First-principles data

At the PBEsol level, IrAl (CsCl prototype), Σ3 (111)[1-10] symmetric tilt grain boundary, Mo on Al site (1 solute atom per 0.62 nm²) (remark: not checked against measurements) shows a segregation energy at the most stable site, relative to a substitutional site in bulk IrAl (negative = favorable segregation) of -2.47 eV.
At the rev-vdW-DF2 level, the loss of one H atom from adsorbed CH2N to the Si/Ti-terminated Ti5Si3(0001) surface, leaving HCN* and H* (remark: the program warned about an electronic state) shows a C-H bond length in the transition state (breaking bond) of 1.64 Å, an absolute value of the transition-state imaginary frequency, frozen slab of 834 cm-1, a Bader charge on the adsorbate in the transition state (net) of -1.79 e and a zero-point energy contribution to the forward activation barrier of -0.13 eV.
According to RPBE//rev-vdW-DF2, CH2CCHC(CH2)OH on the Ni/Si-terminated NiSi(010) surface (b < a < c setting) (remark: the same calculation in rev-vdW-DF2 missed its lab check) has an energy of adsorption (negative = exothermic) of -2.07 eV and a formation energy referenced to gas-phase CH4, H2O and H2 of 6.24 eV.
At the RPBE on rescaled r²SCAN geometries level, the substitutional Si-Cl pair (both on Mo sites) in Mo [Im-3m, No. 229] (108-site supercell, pair separation 3.25 Å, lattice-site separation 3.15 Å, 2 common host neighbors) (remark: the same calculation in r2SCAN missed its lab check on indium's pairs in Cu and Ag; may not be converged with the k-mesh) shows an E_b (positive if bound) of 0.038 eV.
At the PBEsol on HSE06 geometries level, an oxygen–aluminum defect pair (O_{C}–Al_{Si}) in 4H-SiC (4H polytype, charge 0, spin 1/2, on the hexagonal site of C and the quasi-cubic site of Si, about C1 symmetry, nucleus: Al with 1 O at 1.94 Å and 3 C at 1.95 to 1.97 Å, part of the defect, 3.31 Å from the atom with the most spin) (remark: the isotropic part lacks core polarization) shows an a_iso(²⁷Al) of 4.50 MHz and a b(²⁷Al) = (A_∥ − A_iso)/2 of 1.96 MHz.
At the optB88-vdW//rev-vdW-DF2 level, Al/Ru-terminated RuAl(110): AlH(N(CH3)2)* -> AlH* + N(CH3)2* (remark: the same calculation in rev-vdW-DF2 missed its lab check) shows an activation energy (E_a) relative to the adsorbed reactant state of 1.04 eV.
According to HSE06 ΔSCF on r²SCAN+rVV10 geometries, a C atom (in C2H4; bonded to 2 H and C, and to C of the surface) of reacted C2H4 (turned into C3H7 (with CH3 from the slab, on Si)) on silicon (111) surface with one CH3 bonded to every outermost atom (adsorbed at an areal density of 0.87/nm²) (remark: not checked against measurements; other products may be lower) has a C 1s core-electron binding energy shift (ΔCEBE) relative to C bound to 2 H and C in an isolated C2H4 molecule of -1.89 eV.
At the HSE06 level, Al on Hf's site next to a vacancy of O in monoclinic HfO2 [P21/c] (on the O site with 4 Hf neighbours at a mean 2.20 Å, net spin 1 μB at charge 0 and 0 μB at charge -1, in a metastable form at charge 0) (remark: such energies were too low in their lab check) shows a vertical emission energy for radiative capture of an electron by the defect in charge state 0 of 0.58 eV and a vertical optical transition energy for electron ionization at q = -1 of 2.59 eV.
According to HSE06, an O vacancy with added 2 H near the interface of amorphous SiO2 on amorphous InGaZnO4 (2.2 Å into the amorphous InGaZnO4 from interface 2) (remark: one site in one model; one charge is only metastable; the glass itself may hold the carrier; the passivant doesn't stay bonded at the defect; a nearby site is lower; a lower state of another sort isn't counted; includes a wider rearrangement of the stack; an unsure charge correction; this method missed its lab check) has a (+4/+3) charge transition level above the VBM of amorphous InGaZnO4 of 3.55 eV and a (+4/+2) charge transition level above the VBM of amorphous InGaZnO4 of 2.77 eV.
At the r2SCAN level, Cr at the coincidence boundary between Cu (111) and Ru (0001) (interfacial solute density of one atom per 0.72 nm², 13:12 surface cells in coincidence at 16.1°, ruthenium layer strained by -2.7% and -2.7%) (remark: not checked against measurements; an idealized interface, with no sites tried inside the Ru; the conductor would break within itself first) shows a surface segregation energy, substitutional solute in bulk Cu to the Cu fracture surface, negative if bound of -0.10 eV.
At the HSE06 level, an indium–aluminum defect pair (In_{Sn}–Al_{Sn}) in rutile SnO2 (charge -1, spin 1/2, about Cs symmetry, nucleus: Sn with 6 O at 2.02 to 2.11 Å, 3.72 Å from the atom with the most spin) (remark: the isotropic part lacks core polarization) shows a smallest-magnitude principal value of the ¹¹⁹Sn hyperfine tensor of 15.3 MHz, an intermediate-magnitude principal component of the tin-119 hyperfine interaction of 16.3 MHz and an A(¹¹⁹Sn) principal value (largest in magnitude) of 16.7 MHz.
At the PBE0-D3(BJ)/SMD//B3LYP-D4 with no outer waters and a literature proton hydration energy level, the formation of the [Sn(C2H3O2)(OH)4(H2O)]⁻ anion by H⁺ release from aqueous [Sn(C2H3O2)(OH)3(H2O)2] (ligand, in any protonation state: acetate) (remark: the same calculation in ωB97M-V/SMD missed its lab check; the method's mean absolute error on like measurements is 4.1 log units) shows a dissociation constant (pKa, 25 °C) of 4.9.
According to PBEsol, (Zn, Si) co-doped layered hexagonal Al0.67Sc0.33N with 4.17% Zn and 4.17% Si on the cation sites, layers held flat (fully relaxed, single Al28Sc16Si2Zn2N48 SQS) (remark: not checked against measurements) has an a-axis length of 3.435 Å and a lattice constant c of 4.270 Å.
At the r²SCAN+rVV10 level, an iodine atom occupying a selenium lattice site (I_{Se}) in cadmoselite (CdSe) shows a QTAIM charge of the I atom with the defect in the +1 charge state of -0.45 e.
At the r2SCAN level, Mg on Si's site next to Si on N's site in β-Si3N4 [P63/m] (on the N site with 3 Si neighbours at a mean 1.73 Å, net spin 0 μB at charge +1 and 1 μB at charge 0) (remark: such values missed their lab check) shows a spectral width of the emission at T = 0 K (e⁻ capture, initial q = +1) of 0.54 eV and an emission linewidth at 0 K for hole capture by the 0 charge state of 0.52 eV.
According to r²SCAN+rVV10, H at an O vacancy near the interface of amorphous Al2O3 with SnO(001) (within SnO, 2.7 Å from interface no. 1) (remark: one site in one model; includes a wider rearrangement of the stack; the passivant doesn't stay bonded at the defect; an unsure charge correction; its depth differs with its charge; not checked against measurements) has a hydrogen binding energy referenced to the free atom (Fermi energy at the SnO valence-band maximum, positive if favourable) of 2.87 eV, a binding energy with respect to free atomic hydrogen for a mid-gap Fermi level in SnO (positive means favourable) of 2.87 eV and a H binding energy relative to the gas-phase atom (positive when bound, electron chemical potential at the SnO CBM) of 2.87 eV.
At the r2SCAN level, an O atom (bonded to 1 In and 3 Zn at 1.97 to 2.22 Å) in amorphous oxide of In and Zn in the atomic ratio 1:3 (sample 5, generated by quenching, no defect introduced) (remark: such values missed their lab check; a learned potential made the glass) shows a ¹⁷O NMR quadrupolar coupling parameter C_Q of -2.09 MHz and an EFG asymmetry parameter η of 0.53.
According to HSE06 on r²SCAN+rVV10 geometries, Pca2₁ ZrO2 with La on 3.12% and V on 3.12% of the cation sites (stress-free, single Zr30LaVO64 special quasirandom structure, collective polarization reversal through the nonpolar tetragonal intermediate) (remark: not checked against measurements) has an energy barrier for polarization reversal of 18.8 meV per formula unit.
At the HSE06 ΔSCF on r²SCAN+rVV10 geometries level, a surface Zn atom (bonded to 4 O; 1.3 Å below the adsorbate-free surface's top heavy atom; one of 2 alike) beside the adsorbed product of the step O-ZnMe* + H2O → O-Zn(OH)* + CH4 (earlier: ZnMe2 binds at O-H and loses Me as CH4) on hydroxylated wurtzite ZnO(0001) surface with 5.6 OH per nm² in bridge sites (adsorbed at an areal density of 0.92/nm²) (remark: its lab check passed, but had no case like this; the slab has an unscreened polarization field; the slab's own field lowers the top's lines by roughly 0.2 eV against the substrate's; the product may have lower forms) shows a Zn 2p3/2 CLS relative to the substrate component of 0.39 eV.
At the binary-encounter-Bethe (BEB) theory on G0W0 levels//ωB97X-D3(BJ) level, gaseous SbF (name: antimony monofluoride) (remark: not checked against measurements) shows a peak position of the electron-impact ionization cross section of 68 eV.
At the dielectric-dependent r²SCAN hybrid on r²SCAN geometries level, Ti substituting for Ge at the 90° Shockley partial in Ge [Fd-3m, No. 227] (Burgers vector 1/6⟨112⟩, line along ⟨110⟩, glide plane (111), core structure: glide set, with the single-period reconstruction, one defect per 16.1 Å of line) (remark: the same calculation in r2SCAN missed its lab check in Si; the clean core has a lower form, which was corrected for; an electronic state is unsure) shows a segregation energy from the bulk (charge state -1) to the dislocation core (charge state 0), Fermi level at mid-gap, sign chosen so that positive means attraction of 1.27 eV.
At the HISS level, interstitial indium near the interface between amorphous Al2O3 and the underlying amorphous InGaZn4O7 (4.5 Å into the amorphous Al2O3 from interface 2, bonded to 6 O at charge +3, bonded to 1 Al + 1 O at charge +1) (remark: one site in one model; a metastable level in HSE06; the same calculation in HSE06 missed its lab check) shows a (+2/+1) charge transition level above the VBM of amorphous InGaZn4O7 of 3.18 eV.
According to ωB97M-V//r²SCAN+rVV10, Si(OEt)4 adsorbed on a free monolayer of MoS2, with one top S in 16 missing (0.72 intact molecules per nm²) (remark: not checked against measurements) has an adsorption energy, defined as E(adsorbate/surface) − E(surface) − E(free adsorbate) of -0.94 eV.
At the optB88-vdW on rev-vdW-DF2 geometries level, an ordered monolayer of the phosphonic acid C6H6F9O3P (R-PO(OH)2 → RPO3H* + ½ H2, R = 1H,1H,2H,2H-perfluorohexyl) on clean Ir(111) single-crystal surface (2-molecule cell, 3.14 molecules/nm²) (remark: not checked against measurements; noisy by about 0.05 eV) shows a substrate work function before coating of 5.77 eV.